Task: estimate the r2SCAN result for LiPO2F2 (space group C2/m).
Answer: ρ 2.00 g/cm³, formation energy with respect to competing phases -18 meV per atom and atomization energy per atom 4.77 eV per atom

Task: estimate the r2SCAN+rVV10 result for NaAg(NO3)2 (space group R-3).
Answer: ρ 3.47 g/cm³, formation energy with respect to competing phases 4 meV per atom and atomization energy per atom 3.79 eV per atom

Q: What does r2SCAN give for K2TiH6 (space group R32)?
A: The ρ is 1.29 g/cm³ and the atomization energy per atom is 2.41 eV per atom.

Q: What does r2SCAN+rVV10 give for Cs2Sn2S5 (space group C2/c)?
A: The ρ is 3.64 g/cm³, the formation energy with respect to competing phases is 11 meV per atom and the atomization energy per atom is 3.59 eV per atom.

Task: estimate the r2SCAN+rVV10 result for Na5SbF4 (space group P-3m1).
Answer: ρ 3.52 g/cm³, formation energy with respect to competing phases 58 meV per atom, atomization energy per atom 3.62 eV per atom and D(E_F) 0.04 per eV per atom

Q: What does r2SCAN give for Ba5Zn44P10 (space group Cmmm)?
A: The ρ is 6.33 g/cm³, the formation energy with respect to competing phases is 57 meV per atom, the atomization energy per atom is 2.15 eV per atom and the D(E_F) is 0.20 per eV per atom.

Task: estimate the r2SCAN+rVV10 result for zinc-blende GaAs (space group F-43m).
Answer: ρ 5.34 g/cm³, formation energy with respect to competing phases -441 meV per atom and atomization energy per atom 3.49 eV per atom
Measurements on GaAs (F-43m) find a density of 5.32 g/cm³ (semi-insulating) and a cohesive energy of 3.18 eV per atom.

Q: What does PBEsol give for YSc2Rh (space group Pnma)?
A: The ρ is 5.23 g/cm³ and the D(E_F) is 1.29 per eV per atom.

Q: What does r2SCAN give for Zr3AlC (space group Cmcm)?
A: The ρ is 5.70 g/cm³, the formation energy with respect to competing phases is 2 meV per atom, the atomization energy per atom is 6.34 eV per atom and the D(E_F) is 0.67 per eV per atom.

Q: What does r2SCAN+rVV10 give for Ba2CuP2 (space group C2/m)?
A: The ρ is 4.50 g/cm³, the formation energy with respect to competing phases is 225 meV per atom, the atomization energy per atom is 3.95 eV per atom and the D(E_F) is 0.51 per eV per atom.

Task: estimate the r2SCAN result for BiCuSn4Te6 (space group P63).
Answer: ρ 6.06 g/cm³, formation energy with respect to competing phases 72 meV per atom and atomization energy per atom 2.91 eV per atom

Task: estimate the r2SCAN+rVV10 result for KTa3S6 (space group R-3).
Answer: ρ 5.44 g/cm³, formation energy with respect to competing phases 104 meV per atom, atomization energy per atom 5.71 eV per atom and D(E_F) 0.54 per eV per atom

Task: estimate the r2SCAN+rVV10 result for CaIrO3 (space group Cmcm).
Answer: ρ 8.33 g/cm³, formation energy with respect to competing phases -10 meV per atom, atomization energy per atom 5.62 eV per atom and D(E_F) 0.24 per eV per atom

Task: estimate the r2SCAN+rVV10 result for ThPdPb (space group P-62m).
Answer: ρ 12.46 g/cm³, atomization energy per atom 5.33 eV per atom and D(E_F) 0.517 per eV per atom

Q: What does r2SCAN give for CaAuH (space group P63/mmc)?
A: The ρ is 7.01 g/cm³, the formation energy with respect to competing phases is 252 meV per atom and the atomization energy per atom is 3.08 eV per atom.

Task: estimate the r2SCAN+rVV10 result for LaPdH4 (space group P-6).
Answer: ρ 5.74 g/cm³, formation energy with respect to competing phases 184 meV per atom, atomization energy per atom 3.40 eV per atom and D(E_F) 0.07 per eV per atom

Task: estimate the r2SCAN+rVV10 result for KBSe2 (space group Fddd).
Answer: ρ 3.50 g/cm³, formation energy with respect to competing phases 46 meV per atom and atomization energy per atom 3.87 eV per atom

Q: What does r2SCAN give for Cu2ZrS3 (space group Pmma)?
A: The ρ is 4.82 g/cm³, the formation energy with respect to competing phases is 49 meV per atom and the atomization energy per atom is 4.71 eV per atom.

Q: What does r2SCAN give for K2CdO2 (space group Pbcn)?
A: The ρ is 3.88 g/cm³, the formation energy with respect to competing phases is -22 meV per atom and the atomization energy per atom is 2.99 eV per atom.

Q: What does r2SCAN give for KTm2PS2 (space group P-3m1)?
A: The ρ is 5.47 g/cm³ and the formation energy with respect to competing phases is 7 meV per atom.

Task: estimate the LDA result for YSbTe (space group P4/nmm).
Answer: ρ 7.08 g/cm³ and D(E_F) 0.24 per eV per atom

Task: estimate the r2SCAN result for TaO(PO4) (space group P-4m2).
Answer: ρ 5.91 g/cm³ and atomization energy per atom 6.43 eV per atom

Q: What does r2SCAN give for Sc2TcPt (space group P4/mmm)?
A: The ρ is 9.26 g/cm³, the formation energy with respect to competing phases is 75 meV per atom, the atomization energy per atom is 5.77 eV per atom and the D(E_F) is 0.86 per eV per atom.

Q: What does r2SCAN give for rhombohedral Ba2BiTaO6?
A: The ρ is 8.00 g/cm³, the formation energy with respect to competing phases is 10 meV per atom and the atomization energy per atom is 5.91 eV per atom.